## Ni<sub>4</sub>Y<sub>3</sub>Ge<sub>2</sub>Si<sub>2</sub> (space group Immm)
r2SCAN results
formation energy: -0.80 eV/atom

## La4Ir7Ge6 (space group Im-3m)
r2SCAN results
formation energy: -0.81 eV/atom

## intermetallic YbAg<sub>3</sub>Al<sub>2</sub> (space group Cmmm)
r2SCAN results
formation energy: -0.28 eV/atom

## ZnSr<sub>2</sub>GeSi<sub>2</sub> (space group P6<sub>3</sub>/mmc)
r2SCAN results
formation energy: -0.50 eV/atom

## lanthanum palladium indium oxide (La<sub>2</sub>PdInO<sub>6</sub>) (space group P2<sub>1</sub>/c)
r2SCAN results
formation energy: -2.43 eV/atom

## intermetallic Ba<sub>6</sub>RuAu (space group R-3)
r2SCAN results
formation energy: -0.13 eV/atom

## intermetallic Pd<sub>2</sub>AlSn (space group P4/mmm)
r2SCAN results
formation energy: -0.60 eV/atom

## CsSrP (space group P4/nmm)
r2SCAN+rVV10 results
formation energy: -0.93 eV/atom

## intermetallic Ti<sub>4</sub>Cu<sub>3</sub>Ga<sub>2</sub> (space group C2/m)
r2SCAN results
formation energy: -0.29 eV/atom

## K2Pd(CN)4 (space group P21/c)
r2SCAN results
formation energy: -0.18 eV/atom

## Tl3NpI8 (space group C222)
r2SCAN+U results
formation energy: -0.81 eV/atom

## tantalum selenide (Ta<sub>3</sub>Se<sub>4</sub>) (space group C2/m)
r2SCAN results
formation energy: -0.76 eV/atom

## intermetallic Au<sub>4</sub>Ga (space group Cmmm)
r2SCAN results
formation energy: -0.07 eV/atom

## RhY<sub>4</sub>Te<sub>2</sub>Se (space group P2/m)
r2SCAN+rVV10 results
formation energy: -1.51 eV/atom

## La<sub>4</sub>PTeSe<sub>2</sub> (space group P2/m)
r2SCAN+rVV10 results
formation energy: -2.08 eV/atom

## K3LaY2Se6 (space group C2/m)
r2SCAN+rVV10 results
formation energy: -2.07 eV/atom

## Mg5HfPd6 (space group Immm)
r2SCAN results
formation energy: -0.72 eV/atom

## francium silver bismuth chloride (Fr<sub>2</sub>AgBiCl<sub>6</sub>) (space group Fm-3m)
r2SCAN+rVV10 results
formation energy: -1.63 eV/atom

## Sc<sub>4</sub>AsSeS<sub>2</sub> (space group P2/m)
r2SCAN results
formation energy: -1.93 eV/atom

## C8H15Cl3N2O4 (space group P21)
r2SCAN+rVV10 results
formation energy: -0.47 eV/atom

## iron titanium telluride (FeTi<sub>4</sub>Te<sub>8</sub>) (space group C2/m)
r2SCAN+rVV10 results
formation energy: -0.73 eV/atom

## intermetallic CaMgPtGa (space group Amm2)
r2SCAN results
formation energy: -0.78 eV/atom

## gallium titanium selenide (GaTi<sub>4</sub>Se<sub>8</sub>) (space group R-3m)
r2SCAN results
formation energy: -1.19 eV/atom

## thallium cerium samarium sulfide (Tl<sub>3</sub>CeSm<sub>2</sub>S<sub>6</sub>) (space group C2/m)
r2SCAN+rVV10 results
formation energy: -1.70 eV/atom